Computed values

- reaction HBr + Al(OH)2(AsH2)(H2O) → AsH3 + AlBr(OH)2(H2O) in aqueous solution, undissociated molecules at 1 mol/L in pure water, no explicit solvent: DLPNO-CCSD(T)/CBS//B3LYP-D4 plus ωB97M-V/SMD solvation (remark: checked against only a few measurements) reaction free energy at 25 °C -121.2 kJ/mol
- AlH3(N(CH3)3) adsorbed on Al/Rh-terminated RhAl(110) precovered with 11.9 F per nm², 1.01 nm² cell: rev-vdW-DF2 (remark: the surface itself rearranges; the layer rearranges into a lower form than its reference; an adsorbed state may be short-lived; it may split as it lands; the layer has a lower arrangement that the search missed; may include a further rebuilding of the surface) d_max(Al-H) within the adsorbate 1.88 Å
- the reaction Hf(NH3)(Cp)* → Hf(Cp)* + NH3* on Hf/N-terminated HfN(100): harmonic transition-state theory on RPBE//rev-vdW-DF2 (remark: only an estimate, as no saddle converged) log₁₀ of the forward rate constant kf (s⁻¹) at 200 °C 12.3, log₁₀ of the forward rate constant kf (s⁻¹) at 300 °C 12.5, log₁₀ of the forward rate constant kf (s⁻¹) at 400 °C 12.6, log10(k_rev/s⁻¹) at 300 °C, per site at unit coverages 7.0
- gaseous 4-MeC6H4NH2, name: 4-methylaniline: G0W0@ωB97X-D3(BJ)//ωB97X-D3(BJ) binding energy of occupied level 13, counted from the highest, with levels of like energy grouped 17.1 eV, binding energy of occupied level 14, counted from the highest, with levels of like energy grouped 19.0 eV, binding energy of occupied level 15, counted from the highest, with levels of like energy grouped 19.8 eV
- tetragonal (P42/nmc) HfO2:N,H with anion-site concentrations of 3.12% N and 3.12% H, stress-free, Hf32O60N2H2 cell: r2SCAN+rVV10 V per cation 32.90 Å^3
- amorphous In-Ga-O with In:Ga = 1:1, Ga atom (bonded to 5 O at 1.90 to 2.04 Å), defect-free, quenched sample 5: HSE06 on r2SCAN geometries (remark: such values missed their lab check; a learned potential made the glass) ⁷¹Ga quadrupole coupling constant (C_Q) 14.9 MHz
- an extra Ir atom in silicon-rich hydrogenated amorphous silicon nitride (SiN:H) with 13% H, charge -1, mean over cells' lowest sites: r2SCAN meta-GGA (remark: this method missed its lab check; the glass is a bond-switching model) separation of the iridium atom from its closest neighbor 1.91 Å
- Ga vacancy near the GaN(0001)/Al2SiO5 interface, 4.1 Å into the GaN from interface 2, the N face, (000-1), of GaN against Al2SiO5, at a site bonded to 4 N: TASK (remark: one site in one model; a nearby site is lower; a lower state of another sort isn't counted; the same calculation in HSE06 missed its lab check) U_eff (q = -2) 0.41 eV
- reconstructed bare monoclinic HfO2(001) with O then replaced by S at 11.4 per nm², recoil ejection of S from the surface, kick along the outward normal to the S atom, which has 6 S-Hf bonds to the surface and lies 1.84 Å below the highest atom, 1.06 nm² cell at 0 K: r2SCAN meta-GGA (remark: on a coarse k-mesh that may miss the band edges) theoretical slab Eg before the momentum kick 2.19 eV
- ZrCl4 adsorbate on Ge(111) with a complete Ge–H termination layer, coverage 0.80 per nm², intact: HSE06-D3//r2SCAN+rVV10 (remark: not checked against measurements) adsorption energy, defined as E(adsorbate/surface) − E(surface) − E(free adsorbate) -0.66 eV
- Ta2C (space group P-3m1), Be on C's site: r2SCAN meta-GGA Be Bader charge 0.39 e, μ(Be) 0 μ_B, Ω_rel 4.1 Å^3, shortest Be-Ta interatomic distance 2.26 Å
- amorphous 3:2:1 indium-gallium-zinc oxide, In atom (bonded to 6 O; 3.95 Å from the defect) at an O vacancy holding one H (charge +1; as H on metal; the missing O was bonded to 1 In, 1 Ga and 1 Zn; nearest metals Ga at 1.8 Å, Zn at 1.9 Å, In at 2.3 Å, Ga at 3.2 Å and Ga at 3.5 Å): LAK on r2SCAN geometries (remark: such values missed their lab check, which had only other elements; a learned potential made the glass) C_Q(¹¹⁵In) -159 MHz
- Sn4AuNi2 (space group R-3m): r2SCAN+SOC (remark: not checked against measurements) electron-phonon mass enhancement parameter λ 0.284, electron–phonon transport coupling parameter λtr for current along a 0.293, transport electron-phonon coupling constant λtr along c 0.301, logarithmic average phonon frequency ω_log 12.2 meV
- H_i in a-In-Zn-O (In:Zn = 1:5): r2SCAN + transition-state theory (remark: a learned potential made the glass; the activation energy is too high, to judge by measurements) standard deviation among samples of the activation energy of the defect diffusivity D, charge +1, 100 to 400 °C 0.13 eV
- bare RuO2(110), reaction H2S → SH* + H* (dissociative adsorption), 1.18 nm² cell: r2SCAN+rVV10 (remark: this method missed its lab check on barriers; no saddle was found; r2SCAN+rVV10's magnetism here may be an artefact) energy barrier measured from the start of the path 0.00 eV
- the reaction SiH4* → SiH3* + H* on Si-terminated IrSi(011) (axes b < a < c) precovered with 8.9 Cl per nm², 1.57 nm² cell: optB88-vdW//rev-vdW-DF2 (remark: the same calculation in rev-vdW-DF2 missed its lab check on clean surfaces' barriers) activation barrier relative to the adsorbed reactant 0.56 eV, activation energy of the reverse reaction from the separately adsorbed products 1.68 eV